| Compound | Space group | Functional | Result |
|---|---|---|---|
| Ac4SeS3Te2 | Cm | HSE | energy of mixing ΔE_mix (reference states: Ac2S2Te and Ac2Se2Te, both in space group P-3m1) 6.182 meV/atom; hole effective mass (harmonic mean over directions) 0.495 m_e |
| Ac2SeSTe | P3m1 | MACE-MPA-0+D3(BJ) (machine-learned potential) | energy of mixing ΔE_mix (reference states: Ac2S2Te and Ac2Se2Te, both in space group P-3m1) 13.37 meV/atom |